{"formula": "CaNiSn", "sg": "P4/nmm, #129", "case": "-2% uniaxial strain along [001]", "xc": "DFT-PBEsol", "volume [Å³ per atom]": 21.6}
{"formula": "K2Li2HfS4", "sg": "C2/m", "case": "+2.25% shear strain between [010] and [001]", "xc": "DFT-PBEsol", "calculated band gap [eV]": 1.38}
{"formula": "LaYSbAs", "sg": "R3m, #160", "xc": "optB88-vdW", "formation energy [eV per atom]": -1.44}
{"formula": "NbRu5Al4", "sg": "P4/mmm, #123", "xc": "hybrid DFT (HSE06)", "density of states within about 0.2 eV of the Fermi level [states/eV per atom]": 0.404}
{"formula": "Mg3Cu4Ga", "sg": "I4/mmm, #139", "xc": "DFT-PBEsol", "lowest optical phonon at the zone centre (negative if imaginary) [cm⁻¹]": 42.60}
{"formula": "C16H4Cl4N4", "sg": "P-1", "case": "-0.5% biaxial strain in the (001) plane", "xc": "r2SCAN+D3(BJ)", "remark": "doubtful", "hole mass (harmonic mean over directions) [m_e]": 1.306}
{"formula": "Ti2Mo2CN", "sg": "Imm2, #44", "case": "-4.5% biaxial strain in the (100) plane", "xc": "DFT (r2SCAN)", "volume [Å³ per atom]": 12.0}
{"formula": "Au3NbTe4", "sg": "P-42m", "xc": "SevenNet-0 (machine-learned potential)", "volume [Å³ per atom]": 30.2}
{"formula": "HgAl2O4", "sg": "P-42m, #111", "xc": "DFT-PBEsol", "lowest optical phonon at the zone centre (negative if imaginary) [cm⁻¹]": 56.39}
{"formula": "TiGaBr6", "sg": "R-3, #148", "xc": "DFT-PBEsol", "remark": "without LO-TO splitting", "highest zone-center phonon [cm⁻¹]": 228}
{"formula": "In2CO", "sg": "R-3m, #166", "case": "+0.8% biaxial strain in the (0001) plane", "xc": "DFT (r2SCAN)", "lattice constant a [Å]": 3.505, "lattice constant c [Å]": 33.84, "density [g/cm³]": 7.131, "mean distance to the nearest neighbour [Å]": 2.245, "shortest distance from In to its first shell of neighbours [Å]": 2.174, "longest distance from In to its first shell of neighbours [Å]": 2.507}
{"formula": "Li2BaSiO4 (lithium barium orthosilicate)", "sg": "I-42m, #121", "xc": "DFT-PBEsol", "onset of strong absorption (10 per μm) [eV]": 5.959, "reflectance at 589 nm [%]": 9.063, "refractive index at 589 nm": 1.861, "extinction coefficient at 589 nm": 0.000, "refractive index at 193 nm": 2.427, "extinction coefficient at 193 nm": 0.269}
{"formula": "Y3PdZn2", "sg": "P4/mmm", "xc": "r2SCAN+rVV10", "remark": "doubtful: it includes the strain energy of another functional's geometry", "formation energy [eV per atom]": -0.58}
{"formula": "BaSBr", "sg": "C2/m, #12", "xc": "hybrid DFT (HSE06)", "volume [Å³ per atom]": 35.3}
{"formula": "Nb4AlC2", "sg": "R-3m, #166", "xc": "DFT-PBEsol", "formation energy [eV per atom]": -0.52}
{"formula": "RbKLiP", "sg": "P21/m, #11", "xc": "DFT (r2SCAN)", "electron effective mass [electron masses]": 0.23}
{"formula": "Nb4Pt5Pd", "sg": "P4/mmm", "xc": "DFT-PBEsol", "density of states within about 0.2 eV of the Fermi level [states/eV per atom]": 0.677, "shear modulus (Hill average) [GPa]": 111.0, "Young's modulus (Hill average) [GPa]": 290.1, "elastic constant C11 [GPa]": 439.9, "elastic constant C12 [GPa]": 115.1, "elastic constant C13 [GPa]": 183.9}
{"formula": "AgCu4AuSn2", "sg": "Pmm2, #25", "xc": "DFT (r2SCAN)", "formation energy [eV per atom]": 0.04}
{"formula": "CuGaTi2O6", "sg": "R3, #146", "case": "-2.4% biaxial strain in the (10-10) plane", "xc": "DFT-PBEsol", "lattice constant c [Å]": 13.34, "density [g/cm³]": 5.500, "mean distance to the nearest neighbour [Å]": 1.892, "shortest distance from Ti to its first shell of neighbours [Å]": 1.865, "longest distance from Ti to its first shell of neighbours [Å]": 2.115, "strain normal to the (10-10) plane [%]": 2.376}
{"formula": "Co3Pd2", "sg": "P4/mmm, #123", "xc": "DFT-PBEsol", "density of states within about 0.2 eV of the Fermi level [states/eV per atom]": 1.166, "spin polarisation near the Fermi level [%]": -72.54, "shear modulus (Hill average) [GPa]": 101.2, "Young's modulus (Hill average) [GPa]": 262.8, "elastic constant C11 [GPa]": 385.2, "elastic constant C12 [GPa]": 95.97}
{"formula": "Ta2MoO8", "sg": "Cmm2, #35", "xc": "PBEsol0", "calculated band gap [eV]": 3.16}
{"formula": "InAlSe2", "sg": "I-42d, #122", "xc": "DFT-PBEsol", "electron effective mass [electron masses]": 0.31}
{"formula": "TiAuAl", "sg": "P63/mmc, #194", "xc": "EAM (force field)", "remark": "doubtful: it relaxed to a cell whose proportions differ from the given one's by over 8%", "volume [Å³ per atom]": 17.9}
{"formula": "UAgSn", "sg": "P63/mmc, #194", "xc": "hybrid DFT (HSE06)", "density of states within about 0.2 eV of the Fermi level [states/eV per atom]": 0.505, "spin polarisation near the Fermi level [%]": 10.09, "largest spin moment on one atom [μB]": 2.517}
{"formula": "CaPdBN", "sg": "P4/nmm, #129", "case": "+1% biaxial strain in the (110) plane", "xc": "DFT-PBEsol", "remark": "doubtful", "energy relative to the unstrained cell [meV/atom]": 2.392}
{"formula": "RbBrCl2", "sg": "R-3m, #166", "case": "+2% biaxial strain in the (0001) plane, other dimensions held", "xc": "rMGGAC", "remark": "doubtful", "hole mass (harmonic mean over directions) [m_e]": 2.850}
{"formula": "α-strontium metasilicate", "sg": "C2/c, #15", "case": "-1.5% biaxial strain in the (010) plane, other dimensions held", "xc": "hybrid DFT (HSE06)", "calculated smallest direct gap [eV]": 6.606}
{"formula": "MnAu4Mg3", "sg": "I4/mmm", "case": "+2.25% biaxial strain in the (001) plane", "xc": "DFT-PBEsol", "strain normal to the (001) plane [%]": -3.302}
{"formula": "GaAl6P4As3", "sg": "R3m, #160", "xc": "PBEsol0", "calculated smallest direct gap [eV]": 3.195}
{"formula": "Co2Pd3Fe", "sg": "Pmm2", "case": "-1% uniaxial strain along [001]", "xc": "DFT-PBEsol", "lattice constant a [Å]": 2.656, "lattice constant b [Å]": 3.619, "lattice constant c [Å]": 8.045, "density [g/cm³]": 10.58, "mean distance to the nearest neighbour [Å]": 2.535, "shortest distance from Co to its first shell of neighbours [Å]": 2.494}
{"formula": "CsHgScCl6", "sg": "P312, #149", "xc": "DFT (r2SCAN)", "shear modulus (Hill average) [GPa]": 4.65, "Young's modulus (Hill average) [GPa]": 12.74, "elastic constant C11 [GPa]": 28.51, "elastic constant C12 [GPa]": 17.19, "elastic constant C13 [GPa]": 12.18}
{"formula": "NbMnPtAl", "sg": "F-43m, #216", "xc": "hybrid DFT (HSE06)", "density of states within about 0.2 eV of the Fermi level [states/eV per atom]": 0.636, "spin polarisation near the Fermi level [%]": -74.90, "largest spin moment on one atom [μB]": 3.990}